Calculated properties

amorphous indium gallium zinc oxide with an atomic ratio of In:Ga:Zn = 1:1:2, O atom (bonded to 1 Ga and 2 Zn; 3.40 Å from the defect) at interstitial H (charge -1; as H on metal; nearest metals Zn at 1.6 Å, Ga at 1.8 Å, Zn at 2.9 Å, Ga at 3.0 Å and Ga at 3.3 Å) / r2SCAN (remark: not checked against measurements; a learned potential made the glass; usually not the lowest form at this charge; includes a lasting rearrangement of the glass; without the cell's charged background, about 0.2 eV higher per unit of positive charge; with the core hole its sign may differ) / O 1s BE shift (initial state only) vs. mean O BE of the defect-free film: -0.32 eV / initial-state O 1s core-level shift (CLS) from the same atom's binding energy in the pristine structure: -0.05 eV
amorphous In-Zn oxide (In:Zn = 2:1), O atom (bonded to 1 In and 2 Zn; to 2 In and 2 Zn without the defect; 3.45 Å from the defect) at an O vacancy with one H 3.7 Å away (charge -1; as H on metal; the missing O was bonded to 1 In and 2 Zn; the metals nearest to the vacant site are Zn at 1.7 Å, In at 1.8 Å, Zn at 1.8 Å, Zn at 3.0 Å and In at 3.4 Å) / r2SCAN (remark: not checked against measurements; a learned potential made the glass; it may ionize in a larger cell; metals trap two of the electrons, and in HSE06 such forms are almost never as stable as charge +1; without the cell's charged background, about 0.2 eV higher per unit of positive charge; with the core hole its sign may differ) / O 1s BE shift (initial state only) vs. mean O BE of the defect-free film: -0.36 eV / initial-state O 1s core-level shift (CLS) from the same atom's binding energy in the pristine structure: -0.13 eV
indium gallium oxide (amorphous, 1 In per 5 Ga), O atom (bonded to 4 Ga; 2.43 Å from the defect) at an O vacancy (charge +2; the missing O was bonded to 1 In and 2 Ga; nearest metals Ga at 2.2 Å, Ga at 2.4 Å, Ga at 2.8 Å, Ga at 2.8 Å and In at 2.9 Å) / r2SCAN (remark: not checked against measurements; a learned potential made the glass; without the cell's charged background, about 0.2 eV higher per unit of positive charge; with the core hole its sign may differ) / O 1s BE shift (initial state only) vs. mean O BE of the defect-free film: 0.55 eV / initial-state O 1s core-level shift (CLS) from the same atom's binding energy in the pristine structure: 0.52 eV
amorphous indium gallium zinc oxide with an atomic ratio of In:Ga:Zn = 3:2:1, O atom (bonded to 3 In; 2.94 Å from the defect) at an O vacancy (charge +2; the missing O was bonded to 4 In; nearest metals In at 2.4 Å, In at 2.4 Å, In at 2.6 Å, In at 2.7 Å and Ga at 3.3 Å) / r2SCAN (remark: not checked against measurements; a learned potential made the glass; includes a lasting rearrangement of the glass; without the cell's charged background, about 0.2 eV higher per unit of positive charge; with the core hole its sign may differ) / O 1s BE shift (initial state only) vs. mean O BE of the defect-free film: -0.29 eV / initial-state O 1s core-level shift (CLS) from the same atom's binding energy in the pristine structure: 0.04 eV
gallium zinc oxide (amorphous, 1 Ga per 5 Zn), O atom (bonded to 1 Ga and 2 Zn; 2.75 Å from the defect) at an O vacancy holding one H (charge -1; as H on metal; the missing O was bonded to 4 Zn; nearest metals Zn at 1.6 Å, Zn at 1.8 Å, Zn at 2.1 Å, Zn at 2.3 Å and Zn at 3.1 Å) / r2SCAN (remark: not checked against measurements; a learned potential made the glass; it may ionize in a larger cell; metals trap two of the electrons, and in HSE06 such forms are almost never as stable as charge +1; without the cell's charged background, about 0.2 eV higher per unit of positive charge; with the core hole its sign may differ) / O 1s BE shift (initial state only) vs. mean O BE of the defect-free film: -0.18 eV / initial-state O 1s core-level shift (CLS) from the same atom's binding energy in the pristine structure: 0.07 eV
a-InGaZnO4, O atom (bonded to 1 In, 1 Ga and 2 Zn; 3.46 Å from the defect) at an O vacancy holding one H (charge -1; as H on metal; the missing O was bonded to 2 In and 1 Zn; nearest metals In at 1.8 Å, In at 1.9 Å, Zn at 2.2 Å, Ga at 2.8 Å and Ga at 3.0 Å) / r2SCAN (remark: not checked against measurements; a learned potential made the glass; the structure isn't a minimum in HSE06; it may ionize in a larger cell; metals trap two of the electrons, and in HSE06 such forms are almost never as stable as charge +1; without the cell's charged background, about 0.2 eV higher per unit of positive charge; with the core hole its sign may differ) / O 1s BE shift (initial state only) vs. mean O BE of the defect-free film: -0.30 eV / initial-state O 1s core-level shift (CLS) from the same atom's binding energy in the pristine structure: -0.25 eV
gallium zinc oxide (amorphous, 5 Ga per 1 Zn), O atom (bonded to 2 Ga and 1 Zn; 3.70 Å from the defect) at interstitial H (charge +1; as a hydroxyl; nearest metals Ga at 2.4 Å, Ga at 2.5 Å, Ga at 2.9 Å, Ga at 3.1 Å and Zn at 3.3 Å) / r2SCAN (remark: not checked against measurements; a learned potential made the glass; without the cell's charged background, about 0.2 eV higher per unit of positive charge; with the core hole its sign may differ) / O 1s BE shift (initial state only) vs. mean O BE of the defect-free film: -0.16 eV / initial-state O 1s core-level shift (CLS) from the same atom's binding energy in the pristine structure: 0.08 eV
amorphous indium gallium zinc oxide with an atomic ratio of In:Ga:Zn = 4:1:1, O atom (bonded to 1 In, 1 Ga and 1 Zn; 2.71 Å from the defect) at an O vacancy holding one H (charge -1; as H on metal; the missing O was bonded to 2 In, 1 Ga and 1 Zn; nearest metals In at 1.7 Å, Ga at 1.8 Å, Zn at 2.3 Å, In at 2.5 Å and Zn at 3.8 Å) / r2SCAN (remark: not checked against measurements; a learned potential made the glass; metals trap two of the electrons, and in HSE06 such forms are almost never as stable as charge +1; without the cell's charged background, about 0.2 eV higher per unit of positive charge; with the core hole its sign may differ) / O 1s BE shift (initial state only) vs. mean O BE of the defect-free film: 0.19 eV / initial-state O 1s core-level shift (CLS) from the same atom's binding energy in the pristine structure: -0.10 eV
amorphous indium gallium zinc oxide with an atomic ratio of In:Ga:Zn = 5:1:6, O atom (bonded to 4 Zn; 3.25 Å from the defect) at an O vacancy with one H 2.6 Å away (charge -1; as H on metal; the missing O was bonded to 2 In and 2 Zn; the metals nearest to the vacant site are In at 1.6 Å, In at 1.9 Å, Zn at 2.6 Å, Zn at 2.7 Å and Zn at 2.9 Å) / r2SCAN (remark: not checked against measurements; a learned potential made the glass; it may ionize in a larger cell; metals trap two of the electrons, and in HSE06 such forms are almost never as stable as charge +1; without the cell's charged background, about 0.2 eV higher per unit of positive charge; with the core hole its sign may differ) / O 1s BE shift (initial state only) vs. mean O BE of the defect-free film: -0.40 eV / initial-state O 1s core-level shift (CLS) from the same atom's binding energy in the pristine structure: -0.02 eV
amorphous In-Ga-Zn oxide (In:Ga:Zn = 1:2:1), O atom (neighbours Ga at 1.84 Å (which has 4 O), Zn at 1.88 Å (4 O), Zn at 1.94 Å (3 O); 2.67 Å from the defect) at an O vacancy holding one H (charge -1; as H on metal; the missing O was bonded to 2 In and 1 Ga; nearest metals Zn at 1.6 Å, Ga at 1.7 Å, In at 2.3 Å, In at 2.5 Å and In at 3.7 Å) / r2SCAN (remark: not checked against measurements; a learned potential made the glass; metals trap two of the electrons, and in HSE06 such forms are almost never as stable as charge +1; without the cell's charged background, about 0.2 eV higher per unit of positive charge; with the core hole its sign may differ) / O 1s BE shift (initial state only) vs. mean O BE of the defect-free film: -0.38 eV / initial-state O 1s core-level shift (CLS) from the same atom's binding energy in the pristine structure: -0.81 eV
gallium zinc oxide (amorphous, 2 Ga per 1 Zn), O atom (bonded to 2 Ga and 1 Zn; 3.92 Å from the defect) at interstitial H (charge -1; as H on metal; nearest metals Zn at 1.7 Å, Zn at 1.7 Å, Ga at 2.5 Å, Ga at 3.1 Å and Ga at 3.3 Å) / r2SCAN (remark: not checked against measurements; a learned potential made the glass; usually not the lowest form at this charge; includes a lasting rearrangement of the glass; without the cell's charged background, about 0.2 eV higher per unit of positive charge; with the core hole its sign may differ) / O 1s BE shift (initial state only) vs. mean O BE of the defect-free film: -0.39 eV / initial-state O 1s core-level shift (CLS) from the same atom's binding energy in the pristine structure: -0.11 eV
indium gallium oxide (amorphous, 1 In per 1 Ga), O atom (bonded to 4 In; 3.56 Å from the defect) at an O vacancy holding one H (charge -1; as H on metal; the missing O was bonded to 4 In; nearest metals In at 2.0 Å, In at 2.1 Å, In at 2.3 Å, In at 2.4 Å and In at 3.8 Å) / r2SCAN (remark: not checked against measurements; a learned potential made the glass; it may ionize in a larger cell; metals trap two of the electrons, and in HSE06 such forms are almost never as stable as charge +1; without the cell's charged background, about 0.2 eV higher per unit of positive charge; with the core hole its sign may differ) / O 1s BE shift (initial state only) vs. mean O BE of the defect-free film: 0.20 eV / initial-state O 1s core-level shift (CLS) from the same atom's binding energy in the pristine structure: -0.03 eV
gallium zinc oxide (amorphous, 1 Ga per 1 Zn), O atom (bonded to 1 Ga and 2 Zn; 2.92 Å from the defect) at an O vacancy holding two H (charge 0; as two H on metals; the missing O was bonded to 1 Ga and 2 Zn; nearest metals Ga at 1.8 Å, Zn at 2.0 Å, Zn at 2.1 Å, Zn at 2.8 Å and Zn at 3.7 Å) / r2SCAN (remark: not checked against measurements; a learned potential made the glass; with the core hole its sign may differ) / O 1s BE shift (initial state only) vs. mean O BE of the defect-free film: -0.50 eV / initial-state O 1s core-level shift (CLS) from the same atom's binding energy in the pristine structure: 0.25 eV
amorphous indium gallium zinc oxide with an atomic ratio of In:Ga:Zn = 1:4:1, O atom (bonded to 3 Ga; 3.78 Å from the defect) at an O vacancy holding two H (charge 0; as two H on metals; the missing O was bonded to 3 Ga and 1 Zn; nearest metals Ga at 1.7 Å, Ga at 2.0 Å, Ga at 2.4 Å, Zn at 2.7 Å and Ga at 3.5 Å) / r2SCAN (remark: not checked against measurements; a learned potential made the glass; with the core hole its sign may differ) / O 1s BE shift (initial state only) vs. mean O BE of the defect-free film: 0.29 eV / initial-state O 1s core-level shift (CLS) from the same atom's binding energy in the pristine structure: -0.01 eV
amorphous In-Ga oxide (In:Ga = 3:1), O atom (bonded to 2 In and 1 Ga; 2.99 Å from the defect) at an O vacancy holding one H (charge -1; as H on metal; the missing O was bonded to 3 In and 1 Ga; nearest metals In at 2.1 Å, In at 2.2 Å, Ga at 2.5 Å, In at 2.7 Å and In at 3.6 Å) / r2SCAN (remark: not checked against measurements; a learned potential made the glass; it may ionize in a larger cell; metals trap two of the electrons, and in HSE06 such forms are almost never as stable as charge +1; without the cell's charged background, about 0.2 eV higher per unit of positive charge; with the core hole its sign may differ) / O 1s BE shift (initial state only) vs. mean O BE of the defect-free film: 0.37 eV / initial-state O 1s core-level shift (CLS) from the same atom's binding energy in the pristine structure: -0.03 eV
amorphous indium gallium zinc oxide with an atomic ratio of In:Ga:Zn = 3:1:1, O atom (bonded to 3 In and 1 Zn; 2.57 Å from the defect) at an O vacancy holding two H (charge 0; as two H on metals; the missing O was bonded to 4 In; nearest metals In at 2.1 Å, In at 2.2 Å, In at 2.4 Å, In at 2.6 Å and In at 3.8 Å) / r2SCAN (remark: not checked against measurements; a learned potential made the glass; the structure isn't a minimum in HSE06; with the core hole its sign may differ) / O 1s BE shift (initial state only) vs. mean O BE of the defect-free film: -0.23 eV / initial-state O 1s core-level shift (CLS) from the same atom's binding energy in the pristine structure: -0.08 eV
amorphous In-Ga-Zn oxide (In:Ga:Zn = 2:1:3), O atom (bonded to 2 In, 1 Ga and 1 Zn; to 1 In, 1 Ga and 1 Zn without the defect; 2.82 Å from the defect) at interstitial H (charge -1; as a hydroxyl; nearest metals Zn at 2.3 Å, Zn at 2.3 Å, Zn at 2.5 Å, Zn at 2.6 Å and Zn at 2.8 Å) / r2SCAN (remark: not checked against measurements; a learned potential made the glass; metals trap two of the electrons, and in HSE06 such forms are almost never as stable as charge +1; includes a lasting rearrangement of the glass; without the cell's charged background, about 0.2 eV higher per unit of positive charge; with the core hole its sign may differ) / O 1s BE shift (initial state only) vs. mean O BE of the defect-free film: -0.11 eV / initial-state O 1s core-level shift (CLS) from the same atom's binding energy in the pristine structure: -0.17 eV
amorphous In-Ga-Zn oxide (In:Ga:Zn = 10:1:1), O atom (bonded to 4 In; 3.32 Å from the defect) at interstitial H (charge +1; as a hydroxyl; nearest metals Zn at 2.5 Å, In at 2.8 Å, In at 2.9 Å, In at 3.0 Å and In at 3.0 Å) / r2SCAN (remark: not checked against measurements; a learned potential made the glass; the structure isn't a minimum in HSE06; includes a lasting rearrangement of the glass; without the cell's charged background, about 0.2 eV higher per unit of positive charge; with the core hole its sign may differ) / O 1s BE shift (initial state only) vs. mean O BE of the defect-free film: -0.04 eV / initial-state O 1s core-level shift (CLS) from the same atom's binding energy in the pristine structure: 0.20 eV
indium gallium oxide (amorphous, 2 In per 1 Ga), O atom (bonded to 2 In and 1 Ga; 3.08 Å from the defect) at an O vacancy (charge 0; the missing O was bonded to 1 In and 2 Ga; nearest metals In at 1.5 Å, Ga at 1.9 Å, In at 3.2 Å, Ga at 3.2 Å and Ga at 3.4 Å) / r2SCAN (remark: not checked against measurements; a learned potential made the glass; includes a lasting rearrangement of the glass; with the core hole its sign may differ) / O 1s BE shift (initial state only) vs. mean O BE of the defect-free film: -0.39 eV / initial-state O 1s core-level shift (CLS) from the same atom's binding energy in the pristine structure: -0.22 eV
amorphous indium gallium zinc oxide with an atomic ratio of In:Ga:Zn = 2:3:1, O atom (bonded to 2 In and 1 Ga; 3.11 Å from the defect) at interstitial H (charge -1; as H on metal; nearest metals Zn at 1.7 Å, Zn at 2.0 Å, In at 2.4 Å, In at 2.8 Å and Ga at 3.6 Å) / r2SCAN (remark: not checked against measurements; a learned potential made the glass; usually not the lowest form at this charge; includes a lasting rearrangement of the glass; without the cell's charged background, about 0.2 eV higher per unit of positive charge; with the core hole its sign may differ) / O 1s BE shift (initial state only) vs. mean O BE of the defect-free film: 0.10 eV / initial-state O 1s core-level shift (CLS) from the same atom's binding energy in the pristine structure: 0.27 eV
indium zinc oxide (amorphous, 5 In per 1 Zn), O atom (bonded to 4 In; 3.68 Å from the defect) at interstitial H (charge -1; as a hydroxyl; nearest metals Zn at 2.4 Å, Zn at 2.4 Å, Zn at 2.5 Å, In at 2.5 Å and In at 3.1 Å) / r2SCAN (remark: not checked against measurements; a learned potential made the glass; metals trap two of the electrons, and in HSE06 such forms are almost never as stable as charge +1; includes a lasting rearrangement of the glass; without the cell's charged background, about 0.2 eV higher per unit of positive charge; with the core hole its sign may differ) / O 1s BE shift (initial state only) vs. mean O BE of the defect-free film: -0.57 eV / initial-state O 1s core-level shift (CLS) from the same atom's binding energy in the pristine structure: -0.54 eV
gallium zinc oxide (amorphous, 1 Ga per 2 Zn), O atom (bonded to 1 Ga and 2 Zn; 3.19 Å from the defect) at an O vacancy with one H 2.6 Å away (charge -1; as H on metal; the missing O was bonded to 4 Zn; the metals nearest to the vacant site are Zn at 1.5 Å, Zn at 1.6 Å, Zn at 1.8 Å, Zn at 2.1 Å and Zn at 3.5 Å) / r2SCAN (remark: not checked against measurements; a learned potential made the glass; metals trap two of the electrons, and in HSE06 such forms are almost never as stable as charge +1; without the cell's charged background, about 0.2 eV higher per unit of positive charge; with the core hole its sign may differ) / O 1s BE shift (initial state only) vs. mean O BE of the defect-free film: 0.01 eV / initial-state O 1s core-level shift (CLS) from the same atom's binding energy in the pristine structure: -0.08 eV
amorphous indium gallium zinc oxide with an atomic ratio of In:Ga:Zn = 1:3:2, O atom (bonded to 1 In, 1 Ga and 2 Zn; 3.81 Å from the defect) at an O vacancy holding two H (charge +2; as one H on metal and a hydroxyl; the missing O was bonded to 2 Ga and 2 Zn; nearest metals Zn at 1.5 Å, Ga at 1.9 Å, Zn at 2.2 Å, Ga at 2.3 Å and Ga at 3.3 Å) / r2SCAN (remark: not checked against measurements; a learned potential made the glass; without the cell's charged background, about 0.2 eV higher per unit of positive charge; with the core hole its sign may differ) / O 1s BE shift (initial state only) vs. mean O BE of the defect-free film: 0.15 eV / initial-state O 1s core-level shift (CLS) from the same atom's binding energy in the pristine structure: 0.14 eV
amorphous indium gallium zinc oxide with an atomic ratio of In:Ga:Zn = 5:1:3, O atom (bonded to 3 In and 1 Zn; 2.70 Å from the defect) at an O vacancy holding one H (charge -1; as H on metal; the missing O was bonded to 4 In; nearest metals In at 1.7 Å, In at 1.8 Å, In at 2.2 Å, In at 2.4 Å and Zn at 3.2 Å) / r2SCAN (remark: not checked against measurements; a learned potential made the glass; it may ionize in a larger cell; metals trap two of the electrons, and in HSE06 such forms are almost never as stable as charge +1; without the cell's charged background, about 0.2 eV higher per unit of positive charge; with the core hole its sign may differ) / O 1s BE shift (initial state only) vs. mean O BE of the defect-free film: -0.17 eV / initial-state O 1s core-level shift (CLS) from the same atom's binding energy in the pristine structure: -0.01 eV